{"formula": "Gd-substituted polar orthorhombic HfO2 with Gd on 6.25% of cation sites and 1.56% of the O sites vacant to compensate it", "case": "+1% biaxially strained (111) film, disorder represented by a single Hf30Gd2O63 SQS, concerted polarization flip, polar and spacer layers exchanging roles", "xc": "r2SCAN+rVV10", "mean anion shift relative to the cation sublattice [angstrom]": 0.511, "average effective charge carried by an anion during switching [e]": -1.94}
{"formula": "Pca2₁ Hf0.5Zr0.5O2:N (3.12% anion-site substitution, 1.56% of O sites vacant for charge compensation)", "case": "(111) film with εxx = εyy = +2% in the film plane, one Hf16Zr16O61N2 SQS supercell, homogeneous reversal via space group Pbcm, O atoms traversing the cation planes", "xc": "r2SCAN+rVV10", "mean anion shift relative to the cation sublattice [angstrom]": 0.758, "average effective charge carried by an anion during switching [e]": -2.03}
{"formula": "ferroelectric Pca21-phase ZrO2 with uncompensated V_O (1.56% of O sites)", "case": "(001) film, 0% biaxial, Zr32O63 cell, coherent reversal (tetragonal pathway)", "xc": "r2SCAN+rVV10", "mean anion shift relative to the cation sublattice [angstrom]": 0.595, "average effective charge carried by an anion during switching [e]": -1.97}
{"formula": "wurtzite GaN with Sr on 4.17% of the cation sites and Sn on 4.17% of the cation sites", "case": "stress-free, one quasi-random Ga44Sr2Sn2N48 cell, uniform polarization reversal through the layered hexagonal structure", "xc": "r2SCAN+rVV10", "mean anion shift relative to the cation sublattice [angstrom]": 1.281, "average effective charge carried by an anion during switching [e]": -2.98}
{"formula": "beryllium- and hafnium-codoped wurtzite AlN, with 8.33% and 8.33% of cation sites occupied, respectively", "case": "σ = 0, Al40Be4Hf4N48 SQS (one configuration), homogeneous P reversal, wurtzite → h-BN-like → inverted wurtzite", "xc": "r2SCAN+rVV10", "mean anion shift relative to the cation sublattice [angstrom]": 1.124, "average effective charge carried by an anion during switching [e]": -2.96}
{"formula": "polar orthorhombic (Pca21) HfO2 with La on 6.25% of the cation sites and Ta on 6.25% of the cation sites", "case": "(001) film at 0% biaxial strain, one quasi-random Hf28La2Ta2O64 cell, uniform polarization reversal with oxygen crossing the cation planes, through Pbcm", "xc": "r2SCAN+rVV10", "mean anion shift relative to the cation sublattice [angstrom]": 0.711, "average effective charge carried by an anion during switching [e]": -2.04}
{"formula": "Gd-substituted polar orthorhombic HfO2 with Gd on 12.5% of cation sites and 3.12% of the O sites vacant to compensate it", "case": "(001) film with εxx = εyy = +2% in the film plane, one Hf28Gd4O62 SQS supercell, homogeneous reversal via space group Pbcm, O atoms traversing the cation planes", "xc": "r2SCAN+rVV10", "mean anion shift relative to the cation sublattice [angstrom]": 0.763, "average effective charge carried by an anion during switching [e]": -2.07}
{"formula": "polar orthorhombic (Pca21) HfO2 with Y on 12.5% of the cation sites and compensating vacancies on 3.12% of the O sites", "case": "(111) film at +2% biaxial strain, one quasi-random Hf28Y4O62 cell, uniform polarization reversal with oxygen crossing the cation planes, through Pbcm", "xc": "r2SCAN+rVV10", "mean anion shift relative to the cation sublattice [angstrom]": 0.802, "average effective charge carried by an anion during switching [e]": -2.02}